With PET-OMat-S (machine-learned potential), we obtain for HfMn3Fe3Si4Ge2 in P1 (remark: not the ground state) a transverse speed of sound in a polycrystal of 3.627 km/s and an elastic Debye temperature of 509.6 K.
With MACE-MPA-0+D3(BJ) (machine-learned potential), we obtain for a neutral Cu interstitial in GaAl2P2As in P3m1 (24-atom cell, from the pure elements) a formation energy of 1.51 eV.
With DFT-HSE06, we obtain for BiSbSeTe$_2$ in R3m, no. 160 (remark: doubtful: the step to a band edge, which was taken from another method's bands, may not hold here) a theoretical band gap of 0.20 eV.
Calculations on Al$_2$As$_5$Ga$_3$InN in Cm, no. 8 with DFT-PBE yield a mean distance from N to its 4 nearest neighbours of 2.131 Å and a mean distance from As to its 4 nearest neighbours of 2.509 Å.
With PET-OMAD-S (machine-learned potential), we obtain for Cd$_4$S$_3$Se in Cm, no. 8 a formation energy of -0.61 eV per atom.
With PBE+rVV10L+U, we obtain for a nanosheet of BrCl$_5$Cr$_2$ (remark: doubtful) an ionization energy of 7.11 eV.
With DFT-PBEsol, we obtain for Ba2Si in Fm-3m a theoretical smallest direct gap of 0.825 eV.
Calculations on In4SiGe3O14 in R-3m with r2SCAN+rVV10 yield a theoretical widest gap near the Fermi level of 2.150 eV and a theoretical gap between filled and empty levels of 2.150 eV.